Computed values

tetragonal Hf2IrCuSn2 (No. 122), temperature: 300 by derived from AMSET without the carriers' screening of phonons (r²SCAN's bands fitted to HSE06's, with spin-orbit coupling), and from the phonons' Boltzmann equation (r²SCAN) → figure of merit zT at 600 K and optimal electron doping, with κl scaled from its 300 K value 0.39
tetragonal beryllium arsenide (No. 122) by r²SCAN+rVV10 → calculated bandgap 0.9 eV
cubic antiperovskite Ca3SnO by DFT-HSE06 → calculated bandgap 0.4 eV
tetragonal Ga8Sn3Te17 (No. 75) by DFT-HSE06 → calculated minimum direct energy gap 1.47 eV, calculated electronic band gap Eg with SOC included 1.29 eV
tetragonal ZrNb2WO4(AsO4)4 (No. 75), carriers: holes by DFT-HSE06 → mh* in the lightest direction (HSE06) 0.20 mₑ, assured hole density-of-states effective mass (HSE06) 3.40 mₑ, hole Fermi surface complexity factor (HSE06) 20.2, assured hole Fermi surface complexity factor (HSE06) 13.7, minimum same-k energy spacing between the topmost valence band and the next near the valence band maximum in HSE06 0.30 eV
orthorhombic magnesium orthovanadate (No. 64) by DFT-HSE06 → magnetic moment 0.0 μB per atom
hexagonal WSi2N4 (No. 194) by DD-RSH-CAM with spin-orbit coupling → calculated bandgap 3.3 eV
hexagonal arsenious sulfide (No. 173), temperature: 600, bands: hse06, carriers: electrons, doping: 21 by perturbation theory (r²SCAN) → high-frequency dielectric constant ε∞ used in the AMSET calculation 6.3
ScNbO4 (P21), wavelength: 193 by HSE06 with independent particles, at long wavelengths → static refractive index (HSE06, independent-particle approximation) 2.12, long-wavelength birefringence in the independent-particle approximation with HSE06 bands 0.144
hexagonal Ti3B4C (No. 194) by DFT-r2SCAN → elastic shear modulus 246 GPa, Young modulus 559 GPa
orthorhombic K3InSn (No. 36) by r²SCAN+rVV10 → B0 11 GPa
trigonal silicon diiodide (No. 164) by r²SCAN+rVV10 → volume per atom 34 Å³ per atom
half-Heusler LiGaSn by r²SCAN+rVV10 → theoretical density 5.05 g cm⁻³, cohesive energy 2.95 eV atom⁻¹, density of states at the Fermi level 0.026 per eV per atom
orthorhombic tantalum oxide nitride (No. 29) by DFT-r2SCAN → B0 241 GPa
wurtzite germanium carbide (No. 186) by DFT-HSE06 → calculated minimum direct energy gap 3.99 eV, theoretical density 5.93 g cm⁻³
InSn4 (P6/mmm), (20-21) surface by DFT-r2SCAN → surface energy 0.4 J/m2
tetragonal Hg3ZnAu8O16 (No. 81) by DFT-r2SCAN → high-frequency dielectric constant ε∞ (r2SCAN) 7.82
tetragonal Sn4O7 (No. 84) by r²SCANh → magnetic moment 0.0 μB per atom
rhombohedral YAuS2 (No. 166) by DFT-HSE06 → calculated minimum direct energy gap 3.57 eV, calculated electronic band gap Eg with SOC included 2.65 eV
rhombohedral FeCrO3 (0001) (No. 155) by r²SCAN+U → surface energy 1.6 J/m2
V2MoSi (P42/mmc), spin-orbit: if heavy by isotropic Eliashberg theory in r²SCAN → superconducting transition temperature from isotropic Eliashberg theory 0.7 K
hexagonal Hf3AsSe2 (No. 189) by r²SCAN+rVV10 → magnetic moment 0.0 μB per atom
orthorhombic chromium(III) vanadate (No. 31) by r²SCAN+U → theoretical density 4.65 g cm⁻³, energy above the lowest-energy combination of other phases 44 meV atom⁻¹
orthorhombic KCaAu10 (001) (No. 47), another cut by DFT-r2SCAN → electron work function 3.2 eV
rhombohedral Ba6SnNb4O18 (No. 166) by DFT-HSE06 → calculated bandgap 4.8 eV
Hf4Be2GeSiTe2 (Imm2) by r²SCAN+rVV10, harmonic → lowest cell-doubling phonon frequency (r2SCAN, negative if imaginary) 12 cm⁻¹, r2SCAN maximum zone-center phonon frequency without the nonanalytic correction 620 cm⁻¹, frequency of the lowest-lying optic mode at the Brillouin-zone centre (r²SCAN, imaginary taken as negative) 40 cm⁻¹, ⟨ωph⟩ (r2SCAN) 236 cm⁻¹, vibrational zero-point energy at the r²SCAN level 43.8 meV atom⁻¹, band-edge frequency ratio f_upper/f_lower of the first phononic bandgap calculated with r2SCAN (1 if no gap exists) 1.3
Fe2CoRh (P4/mmm) by DFT-r2SCAN → B0 207 GPa
wurtzite InN (P63mc) by DFT-HSE06 → calculated minimum direct energy gap 0.71 eV, theoretical density 6.93 g cm⁻³; vs experimental value: band gap 0.7 eV (approximate), density 6810 kg/m³ (wurtzite, 300 K)
Pt2SnO6 (Pm), (001) surface by DFT-r2SCAN (remark: may be polar) → surface energy 0.6 J/m2
tetragonal LuSc5Au6Sb8 (No. 82), temperature: 600, bands: hse06, carriers: holes, doping: 19 by AMSET without the carriers' screening of phonons (r²SCAN's bands fitted to HSE06's, with spin-orbit coupling) → p-type carrier mobility at 600 K computed with AMSET 18 cm2/V·s, second-best-axis μp at 600 K computed with AMSET 19 cm2/V·s, relative contribution of polar optical phonons to hole scattering in the pure crystal at 600 K 82 %, hole POP scattering rate at 600 K (undoped crystal) 48.7 per ps, AMSET-calculated mobility at 600 K for a hole concentration of 10¹⁹ cm⁻³ 16 cm2/V·s, p-type conductivity at p = 10¹⁹ cm⁻³ and 600 K (AMSET) 26 S/cm
MoSi2-type Hf2Cu, spin-orbit: if heavy by the Boltzmann equation for a metal (r²SCAN, scaled by Ziman's formula, with PBEsol's spin-orbit correction) → r2SCAN Ziman electron-phonon resistivity at 77 K, SOC-corrected where applicable 6.91 μΩ cm
rhombohedral aluminium perrhenate (No. 161) by r²SCANh → calculated bandgap 5.5 eV